First-principles data

| Crystal | Symmetry | Case | Theory | Remark | me* [m_0] |
|---|---|---|---|---|---|
| W2S3Te | Pmc21 | -1.2% uniaxial strain along [100] | PBE+D3(BJ) | doubtful | 0.57 |